compound	system	functional	lowest Wiberg bond order from B to F	highest Wiberg bond order from B to F	Wiberg bond order from B to hydroxide	Wiberg bond order from B to water
[BF2(OH)(H2O)](aq)	T-4 geometry, singlet spin state	ωB97M-V/SMD//B3LYP-D4 with no outer waters	0.74	0.75	0.90	0.50